## AuCu7Sn8 (space group P-3m1), neutral Cu vacancy (site 4 of 4), 48-atom cell
r2SCAN+rVV10 results
electronic DOS in a window of about ±0.4 eV centered on the Fermi energy: 0.317 states/eV per atom

## tetragonal Co₃NiSi₈ (space group P4/mmm, tetragonal), As-for-Si substitution (next to 2 Co and 2 Ni), on 1 of 32 sublattice sites
DFT-r2SCAN results
electronic DOS in a window of about ±0.4 eV centered on the Fermi energy: 0.248 states/eV per atom

## Sr3Au2 (space group R-3), Ga substituting for Au, 1 in 12
DFT-PBEsol results
electronic DOS in a window of about ±0.4 eV centered on the Fermi energy: 0.726 states/eV per atom

## monoclinic Sc₄Te₄Se (space group C2/m, monoclinic)
r2SCAN+SOC results
electronic DOS in a window of about ±0.4 eV centered on the Fermi energy: 0.461 states/eV per atom

## tetragonal SrIr₂Ge₂ (space group I4/mmm, tetragonal)
optB88-vdW results
electronic DOS in a window of about ±0.4 eV centered on the Fermi energy: 0.283 states/eV per atom

## manganese aluminum boride MAB phase, Pd-for-Al substitution, on 1 of 5 sublattice sites
r2SCAN+rVV10 results
electronic DOS in a window of about ±0.4 eV centered on the Fermi energy: 0.453 states/eV per atom
spin polarisation in the vicinity of the Fermi level: -29.41 %
total spin magnetic moment of the cell: 26.85 Bohr magnetons
largest on-site spin moment: 2.815 Bohr magnetons

## tetragonal La₂CuZn₄Al₃ (space group P4̄m2, tetragonal), Cd-for-Al substitution (4-fold site), dopant: Cd, 6.67%
HISS results
electronic DOS in a window of about ±0.4 eV centered on the Fermi energy: 0.339 states/eV per atom

## tetragonal ZrNiCuSi₂ (space group I4̄m2, tetragonal), Y-for-Zr substitution, on 1 of 5 sublattice sites
DFT-PBEsol results
electronic DOS in a window of about ±0.4 eV centered on the Fermi energy: 0.326 states/eV per atom

## trigonal Zr₈Ga₄CN₃ (space group P3̄m1, trigonal), neutral C self-interstitial, 48-atom simulation cell
DFT-r2SCAN results
electronic DOS in a window of about ±0.4 eV centered on the Fermi energy: 0.369 states/eV per atom

## tetragonal SrPdRhGe₂ (space group P4/nmm, tetragonal), neutral N at an interstitial site, 30-atom simulation cell
r2SCAN+SOC results
electronic DOS in a window of about ±0.4 eV centered on the Fermi energy: 0.368 states/eV per atom

## NbPd9Ag2 (space group P4/mmm)
DFT-PBEsol results
electronic DOS in a window of about ±0.4 eV centered on the Fermi energy: 0.835 states/eV per atom

## LaYBC2 (space group I4mm), neutral La-on-Y antisite, 25-atom cell
DFT-r2SCAN results
electronic DOS in a window of about ±0.4 eV centered on the Fermi energy: 0.261 states/eV per atom